Computed values

r2SCAN meta-GGA run on BMgRu [Cmcm] finished: mean Bader charge (Mg) = 1.61 e, mean Bader charge (Ru) = -0.93 e, mean Bader charge (B) = -0.68 e
r2SCAN with spin–orbit coupling run on Br6GeMnTl2 [R-3] finished: magnetic anisotropy constant = 0.010 MJ/m³, magnetic anisotropy energy = 0.019 meV per magnetic atom
HSE06 hybrid DFT run on CHfSnZr [P-3m1] finished: calculated band gap = 0.00 eV
r2SCAN+rVV10 run on C12H11FO4S [P-1] finished: mean electron effective mass = 3.50 electron masses
r2SCAN+rVV10 run on Cd3(CO3)(SeO3)(OH)2 [Pnma] finished: mean Bader basin volume (Cd) = 14.3 Å³, mean Bader basin volume (H) = 2.8 Å³, mean Bader basin volume (C) = 2.8 Å³, mean Bader basin volume (Se) = 14.4 Å³, mean Bader basin volume (O) = 13.7 Å³
r2SCAN meta-GGA run on Li6MgSn2 [Pnnm] finished: volume = 17.9 Å³ per atom
r2SCAN meta-GGA run on GaMg2Ru2 [P4/mbm] finished: absorption of a small sphere in water (400 to 700 nm) = 21 μm²/μm³, absorption of a small sphere in water (700 to 1350 nm) = 3.8 μm²/μm³
r2SCAN+rVV10 run on CeLa2Te6Tl3 [C2/m] finished: formation energy = -1.29 eV per atom
r2SCAN meta-GGA run on V5Ni2Rh5 [C2/m] finished: net magnetic moment = 0.00 μB per atom
r2SCAN+U shifted to the HSE06 gap run on Fe2O5Zr [Cmcm] finished: refractive index at 589 nm (along a) = 2.19, refractive index at 589 nm (along b) = 2.16, refractive index at 589 nm (along c) = 2.15
r2SCAN+rVV10 shifted to the HSE06 gap run on CrCs2NiS4 [Fddd] finished: refractive index at long wavelengths = 2.56, electronic permittivity = 6.55, refractive index at 589 nm = 3.04, birefringence at long wavelengths = 0.757, birefringence at 589 nm = 2.285, onset of direct absorption at 1 per μm = 1.18 eV
r2SCAN with spin–orbit coupling run on AgAs2Cs4Cu [C2/m] finished: r2SCAN gap with the coupling = 1.16 eV
r2SCAN+U shifted to the HSE06 gap run on C2MnO6Sr [R-3] finished: onset of direct absorption at 1 per μm = 5.66 eV, calculated onset above band gap = 0.21 eV, onset of direct absorption at 10 per μm = 5.96 eV, direct absorption at 589 nm = 0.00 per μm, efficiency of an ideal solar cell 0.5 μm thick by direct absorption = 0.0 %
r2SCAN meta-GGA run on H2Li2Te [Immm] finished: distance to the next valence band = 0.07 eV
r2SCAN meta-GGA run on CeGaO6Sb [P-31c] finished: volume = 12.5 Å³ per atom
r2SCAN+rVV10 run on AlGaIn2Se6 [C2/c] finished: hole mass (along b) = 0.76 m_e, hole mass (at 20° from [101]) = 1.9 m_e, hole mass (at 20° from c) = 3.6 m_e
r2SCAN meta-GGA run on Ge2LiPr [Pnma] finished: resistivity times mean free path along worst axis = 55.5 ×10⁻¹⁶ Ω m²
r2SCAN meta-GGA run on YHf2Zn6 [P6/mmm] finished: shear modulus = 67.5 GPa, Young's modulus = 167 GPa, Poisson ratio = 0.23, density = 8.87 g/cm³, hydrostatic bulk modulus = 103 GPa, universal anisotropy index = 0.27
r2SCAN meta-GGA run on Pt3Si4 [C2/m] finished: width of hyperbolic range = 0.00 eV, mean interband ε2 from 800 to 2500 nm = 25
r2SCAN meta-GGA run on Ba2C6MgN6O6 [R-3] finished: hole mass (in the ab plane) = 8.8 m_e, hole mass (along c) = 13 m_e
r2SCAN+rVV10 shifted to the HSE06 gap run on F8Ge2Sn [C2/m] finished: refractive index at 589 nm (perpendicular to the ab plane) = 1.62, refractive index at 589 nm (along a) = 1.70, refractive index at 589 nm (along b) = 1.71
r2SCAN meta-GGA run on Fe2NbZr [Fm-3m] finished: mean Bader charge (Zr) = 1.31 e, mean Bader charge (Nb) = 0.59 e, mean Bader charge (Fe) = -0.95 e
r2SCAN+U shifted to the HSE06 gap run on Ca3CoNb2O9 [P21/c] finished: refractive index at long wavelengths = 2.14, electronic permittivity = 4.57, refractive index at 589 nm = 2.21, birefringence at long wavelengths = 0.022, birefringence at 589 nm = 0.026, Abbe number = 23
r2SCAN meta-GGA run on Pd2RhRu [R3m] finished: mean Bader charge (Ru) = 0.18 e, mean Bader charge (Rh) = -0.02 e, mean Bader charge (Pd) = -0.08 e